Calculated properties

Within SevenNet-0 (machine-learned potential), In2GaAlO6 in P-6m2 is found to have an elastic tensor component C44 of 86.03 GPa.

Within DFT (PBE), elemental silicon clathrate VIII (+1.2% uniaxial strain along [001]) is found to have a frequency of the lowest Γ-point optical mode (negative values denote imaginary frequencies) of 117.9 cm⁻¹ and an orientationally averaged electronic relative permittivity εr,∞ of 12.06. In experiments on unstrained Si (diamond, Fd-3m), the electronic permittivity is 11.9 (298 K).

AgIn in P3m1 (+1.6% biaxial strain in the (0001) plane) was studied in DFT (PBEsol), where its mean atomic volume equals 20.5 Å³ per atom.

MnCo2 in P-3m1 (at 5 GPa) was studied in DFT (PBEsol), where its N(E) within ~0.2 eV of EF equals 1.493 states/eV per atom and its ⟨vF⟩ equals 2.938 10⁵ m/s.